formula, case, theory, remark, result
HCOO on CO/Ru(101̄5) at a precoverage of 8.9 CO/nm², in-plane cell area 1.35 nm², optB88-vdW//rev-vdW-DF2, the same calculation in rev-vdW-DF2 missed its lab check on clean surfaces; the search may have missed a lower arrangement of the layer, "formation energy relative to H₂O(g), CH₄(g) and H₂(g) 0.78 eV; adsorption energy penalty vs. the clean surface (positive = weaker binding) 0.86 eV"
SiH2Cl adsorbed on Si-terminated Mo3Si(110) precovered with 3.0 CO per nm², 1.35 nm² cell, r²SCAN+rVV10//rev-vdW-DF2, the same calculation in rev-vdW-DF2 missed its lab check on clean surfaces, "formation energy relative to SiH₄(g), HCl(g) and H₂(g) -2.05 eV; adsorption energy penalty vs. the clean surface (positive = weaker binding) -0.03 eV"
Al(Me-amd)Cl adsorbed on Al-terminated NiAl(100), "Me-amd: N,N'-dimethylacetamidinate", RPBE//rev-vdW-DF2, the same calculation in rev-vdW-DF2 missed its lab check, "E_form (ref. Al(s), CH₄(g), NH₃(g), HCl(g), H₂(g)) 1.93 eV"
interstitial F in amorphous In-Zn oxide (In:Zn = 2:1), "at a site where it rests at charge -1 as a fluoride ion, with F bonded to Zn at 2.07 Å, In at 2.18 Å, In at 2.47 Å, Fermi level at the conduction band minimum, against ½F2", HSE06 (relaxed in HSE06), a learned potential made the glass; not checked against measurements; one site in one model; the glass itself moved as HSE06 relaxed it, energy required to form the defect in charge state -1 -2.83 eV
SiHI2 adsorbed on Si-terminated IrSi(011) (axes b < a < c) precovered with 4.4 PF3 per nm², in-plane cell area 1.57 nm², optB88-vdW//rev-vdW-DF2, the same calculation in rev-vdW-DF2 missed its lab check on clean surfaces; an adsorbed state may be short-lived, "formation energy relative to HI(g), SiH₄(g) and H₂(g) -1.43 eV; adsorption energy penalty vs. the clean surface (positive = weaker binding) 1.95 eV"
AlHCl adsorbed on Al-terminated D023-ZrAl₃(110), -, rev-vdW-DF2, this method missed its lab check, formation energy relative to Al(s) and HCl(g) -1.86 eV
V_O near the a-SiO₂/β-Ga₂O₃(2̄01) interface, "3.1 Å into the amorphous SiO2 from interface 2, at a site bonded to 2 Si, Fermi level at the VBM of β-Ga2O3, against O2 molecules", HISS, one site in one model; includes a wider rearrangement of the stack; its rebonding leaves an atom further out short of a bond; not converged with the cell's size; not checked against measurements, formation energy of the +2 charge state -1.62 eV
SiH₃SiHSiH₃ adsorbate on the CoSi(100) slab with mixed Co–Si termination and a pre-existing Cl adlayer of 8.5 atoms/nm², in-plane cell area 1.17 nm², RPBE//rev-vdW-DF2, "the same calculation in rev-vdW-DF2 missed its lab check on clean surfaces; the surface itself rearranges; the layer rearranges into a higher form than its reference, and a lower one may exist", "formation energy (reference species: SiH₄(g), H₂(g)) 2.27 eV; adsorption energy penalty vs. the clean surface (positive = weaker binding) 4.43 eV"